Computed values

| compound | space group | system | method | remark | surface energy σ [J m⁻²] | observed |
|---|---|---|---|---|---|---|
| ordered W0.25Mo0.75 | C2/m, #12 | (100) face, 13.3 Å thick layer | EAM (force field) | - | 2.30 | - |
| B27 TiSi | - | (001) face, 9.9 Å thick layer | MACE-MPA-0 (machine-learned potential) | - | 2.36 | - |
| CoNiGeSi | Pmc2_1, #26 | (010) face, 5.8 Å thick layer | RPBE | doubtful: it includes the strain energy of another functional's geometry | 1.74 | - |
| TiGeO4 | Cmmm | (100) surface, 9.6 Å film | PBEsol | - | 0.77 | - |
| CrPd3Co2O6 | C2/m, #12 | (010) face, 8.5 Å thick layer | SevenNet-0 (machine-learned potential) | - | 0.65 | - |
| CoAgAl2 | P4/mmm | (110) surface, 6.1 Å film | vdW-DF-C09 | doubtful: it includes the strain energy of another functional's geometry | 1.88 | - |
| ordered Ga0.5Al0.5P | P-4m2, #115 | (100) face, 9.6 Å thick layer | PET-OMat-S+D3(BJ) (machine-learned potential) | - | 1.10 | - |
| AuCd-type MoPt | - | (100) face, 4.5 Å thick layer | PET-MAD-S 1.6 (machine-learned potential) | - | 2.29 | - |
| ordered Ga0.5Al0.5Sb0.75As0.25 | R3m, #160 | (11-20) face, 10.8 Å thick layer | PET-OMAD-S (machine-learned potential) | - | 0.55 | - |
| GaB2As3 | Imm2, #44 | (100) face, 7.2 Å thick layer | PBE+D3 | doubtful: it includes the strain energy of another functional's geometry | 1.05 | - |
| GdPd3 | Pm-3m, #221 | (111) face, 7.1 Å thick layer | PBEsol | - | 1.52 | - |
| PtPdSi2 | Pmc2_1, #26 | (010) face, 18.3 Å thick layer | PBE | - | 1.87 | - |
| Bi3Sb | Cm | (010) surface, 6.8 Å film | PBE | - | 0.36 | - |
| ordered In0.5Sc0.25Al0.25N | Cm, #8 | (010) face, 8.6 Å thick layer | r2SCAN | doubtful: it includes the strain energy of another functional's geometry | 1.52 | - |
| body-centered cubic Ta | - | (001) face, 6.6 Å thick layer | SevenNet-0 (machine-learned potential) | - | 2.73 | Ta (bcc, Im-3m): mean surface energy = 2.8 J/m² |
| Ag2NiSn | P4/nmm | (100) surface, 6.2 Å film | PET-OMat-S (machine-learned potential) | - | 0.85 | - |
| LaTiGe2 | Cmcm, #63 | (001) face, 4.1 Å thick layer | SevenNet-l3i5 (machine-learned potential) | - | 1.07 | - |
| Ga3P2As | Cm, #8 | (010) face, 11.7 Å thick layer | LDA | doubtful: it includes the strain energy of another functional's geometry | 0.88 | - |
| zinc-blende GaP | F-43m | (110) surface, 11.7 Å film | revPBE | doubtful: it includes the strain energy of another functional's geometry | 0.64 | surface energy = 1.5 J/m² (single crystal, (110) face, indentation bend fracture) |
| K4HfCS6 | Imm2 | (010) surface, 11.3 Å film | rSCAN | doubtful: it includes the strain energy of another functional's geometry | 0.23 | - |
| ordered Cd0.75Hg0.25Te | Cm, #8 | (010) face, 11.5 Å thick layer | PET-OMat-S (machine-learned potential) | - | 0.14 | - |
| MgHgO2 | P3m1 | (11-20) surface, 6.7 Å film | PBEsol | - | 0.44 | - |
| full-Heusler LiIrGa2 | - | (110) face, 10.6 Å thick layer | PET-OMAD-S (machine-learned potential) | - | 0.99 | - |
| ordered Hf0.5Ti0.5O2 | P2_1/c, #14 | (001) face, 10.4 Å thick layer | MACE-MPA-0+D3(BJ) (machine-learned potential) | - | 1.34 | - |